Computed values

1. C<sub>9</sub>H<sub>16</sub>CuN<sub>2</sub>O<sub>7</sub> (space group P-1): r²SCAN+rVV10 absolute difference between majority- and minority-spin VBM energies 0.17 eV, energy separation between the spin-up and spin-down conduction band minima 1.17 eV
2. Na<sub>3</sub>EuBr<sub>6</sub> (space group R3): r²SCAN+rVV10 absolute difference between majority- and minority-spin VBM energies 0.24 eV, energy separation between the spin-up and spin-down conduction band minima 4.31 eV
3. LiAgPuBr<sub>6</sub> (space group P-31c): r²SCAN+U absolute difference between majority- and minority-spin VBM energies 0.07 eV, energy separation between the spin-up and spin-down conduction band minima 1.36 eV
4. La13Gd3O24 (space group C2): r²SCAN absolute difference between majority- and minority-spin VBM energies 0.02 eV, energy separation between the spin-up and spin-down conduction band minima 0.02 eV
5. BaTcF<sub>6</sub> (space group R-3): r²SCAN absolute difference between majority- and minority-spin VBM energies 2.53 eV, energy separation between the spin-up and spin-down conduction band minima 1.42 eV
6. FeInCr<sub>2</sub>O<sub>8</sub> (space group C2/m): r²SCAN+U absolute difference between majority- and minority-spin VBM energies 1.76 eV, energy separation between the spin-up and spin-down conduction band minima 1.20 eV
7. EuNbO4 (space group C2/c): r²SCAN absolute difference between majority- and minority-spin VBM energies 0.39 eV, energy separation between the spin-up and spin-down conduction band minima 3.26 eV
8. NaLiMn(CO<sub>3</sub>)(PO<sub>4</sub>) (space group P2<sub>1</sub>): r²SCAN+U absolute difference between majority- and minority-spin VBM energies 0.79 eV, energy separation between the spin-up and spin-down conduction band minima 2.33 eV
9. Ba<sub>2</sub>Cu<sub>3</sub>O<sub>4</sub>Cl<sub>2</sub> (space group I4/mmm): r²SCAN+U absolute difference between majority- and minority-spin VBM energies 0.84 eV, energy separation between the spin-up and spin-down conduction band minima 0.02 eV
10. K<sub>2</sub>CuH<sub>2</sub>F<sub>8</sub> (space group P2<sub>1</sub>/c): r²SCAN absolute difference between majority- and minority-spin VBM energies 0.45 eV, energy separation between the spin-up and spin-down conduction band minima 0.51 eV
11. Ba2EuB6O12 (space group R-3): r²SCAN absolute difference between majority- and minority-spin VBM energies 5.14 eV, energy separation between the spin-up and spin-down conduction band minima 0.09 eV
12. FeSnF<sub>6</sub>·6H<sub>2</sub>O (space group R-3): r²SCAN+U+rVV10 absolute difference between majority- and minority-spin VBM energies 1.65 eV, energy separation between the spin-up and spin-down conduction band minima 0.04 eV
13. Cs2Sr2PuO6 (space group C2/m): r²SCAN+U absolute difference between majority- and minority-spin VBM energies 0.96 eV, energy separation between the spin-up and spin-down conduction band minima 0.74 eV
14. GdRuO4 (space group P-1): r²SCAN absolute difference between majority- and minority-spin VBM energies 0.08 eV, energy separation between the spin-up and spin-down conduction band minima 0.02 eV
15. Ba2AgF6 (space group Cmce): r²SCAN absolute difference between majority- and minority-spin VBM energies 0.24 eV, energy separation between the spin-up and spin-down conduction band minima 3.63 eV
16. Ba<sub>10</sub>Bi<sub>3</sub>Sb<sub>3</sub> (space group P-62m): r²SCAN+rVV10 absolute difference between majority- and minority-spin VBM energies 0.10 eV, energy separation between the spin-up and spin-down conduction band minima 0.19 eV
17. C<sub>12</sub>H<sub>16</sub>Br<sub>2</sub>CuN<sub>4</sub>O<sub>4</sub> (space group P2<sub>1</sub>/c): r²SCAN+rVV10 absolute difference between majority- and minority-spin VBM energies 0.32 eV, energy separation between the spin-up and spin-down conduction band minima 0.53 eV
18. Yb<sub>2</sub>CoFeO<sub>6</sub> (space group C2/m): r²SCAN+U absolute difference between majority- and minority-spin VBM energies 0.08 eV, energy separation between the spin-up and spin-down conduction band minima 2.31 eV
19. Eu<sub>2</sub>(CN<sub>2</sub>)Br<sub>2</sub> (space group C2/m): r²SCAN absolute difference between majority- and minority-spin VBM energies 3.37 eV, energy separation between the spin-up and spin-down conduction band minima 0.42 eV
20. Mn<sub>5</sub>TiO<sub>12</sub> (space group C2/m): r²SCAN+U+rVV10 absolute difference between majority- and minority-spin VBM energies 0.13 eV, energy separation between the spin-up and spin-down conduction band minima 0.68 eV
21. CsNaPaCl6 (space group P-31c): r²SCAN+rVV10 absolute difference between majority- and minority-spin VBM energies 3.25 eV, energy separation between the spin-up and spin-down conduction band minima 0.34 eV
22. CoFe<sub>2</sub>V<sub>3</sub>(PO<sub>4</sub>)<sub>6</sub> (space group P1): r²SCAN+U absolute difference between majority- and minority-spin VBM energies 0.01 eV, energy separation between the spin-up and spin-down conduction band minima 0.01 eV
23. Rb<sub>2</sub>VS<sub>3</sub> (space group Cmcm): r²SCAN+rVV10 absolute difference between majority- and minority-spin VBM energies 0.50 eV, energy separation between the spin-up and spin-down conduction band minima 0.40 eV
24. Tl<sub>2</sub>MnPuCl<sub>8</sub> (space group P-1): r²SCAN+U absolute difference between majority- and minority-spin VBM energies 0.51 eV, energy separation between the spin-up and spin-down conduction band minima 1.18 eV